Calculated properties

YMgBi2 (P4/nmm) | r2SCAN+rVV10 | absorption of a small sphere in water (400 to 700 nm): 11 μm²/μm³ | absorption of a small sphere in water (700 to 1350 nm): 6.0 μm²/μm³
RuMgLa₂Ba (P4/mmm, #123) | r2SCAN | absorption of a small sphere in water (400 to 700 nm): 24 μm²/μm³ | absorption of a small sphere in water (700 to 1350 nm): 5.8 μm²/μm³
CaScInGa (P4mm) | r2SCAN | absorption of a small sphere in water (400 to 700 nm): 16 μm²/μm³ | absorption of a small sphere in water (700 to 1350 nm): 5.7 μm²/μm³
La2C2Se (C2/c) | r2SCAN | absorption of a small sphere in water (400 to 700 nm): 27 μm²/μm³ | absorption of a small sphere in water (700 to 1350 nm): 7.5 μm²/μm³
Nb₅HfC₄ (C2/m, #12) | r2SCAN | absorption of a small sphere in water (400 to 700 nm): 13 μm²/μm³ | absorption of a small sphere in water (700 to 1350 nm): 4.6 μm²/μm³
ZnNiCa (Pnma, #62) | r2SCAN | absorption of a small sphere in water (400 to 700 nm): 21 μm²/μm³ | absorption of a small sphere in water (700 to 1350 nm): 4.9 μm²/μm³
AuCu₂Rh (P4/mmm, #123) | r2SCAN | absorption of a small sphere in water (400 to 700 nm): 16 μm²/μm³ | absorption of a small sphere in water (700 to 1350 nm): 3.8 μm²/μm³
Y8PTe4Se3 (R-3m) | r2SCAN+rVV10 | absorption of a small sphere in water (400 to 700 nm): 26 μm²/μm³ | absorption of a small sphere in water (700 to 1350 nm): 10 μm²/μm³
In₂Pd₉La (P4/mmm, #123) | r2SCAN | absorption of a small sphere in water (400 to 700 nm): 16 μm²/μm³ | absorption of a small sphere in water (700 to 1350 nm): 5.0 μm²/μm³
BiNi₂As (Pbcm, #57) | r2SCAN | absorption of a small sphere in water (400 to 700 nm): 17 μm²/μm³ | absorption of a small sphere in water (700 to 1350 nm): 3.8 μm²/μm³
Au₅Ag₂Ge₂ (P1̄, #2) | r2SCAN | absorption of a small sphere in water (400 to 700 nm): 14 μm²/μm³ | absorption of a small sphere in water (700 to 1350 nm): 3.1 μm²/μm³
Pr3Tl5 (Cmcm) | r2SCAN | absorption of a small sphere in water (400 to 700 nm): 14 μm²/μm³ | absorption of a small sphere in water (700 to 1350 nm): 4.8 μm²/μm³